First-principles data

r²SCAN run on substitutional Cl on the Co sublattice at the Σ5 (310)/[001] STGB in fluorite CoSi₂, solute at the Co site with the most free volume, 1 atom per 0.89 nm² (remark: not checked against measurements; the solute relaxes over 1 Å off that site) finished: bulk-to-segregation-site energy difference for the solute, substitutional in bulk CoSi₂ as reference (negative = exothermic segregation) = -0.27 eV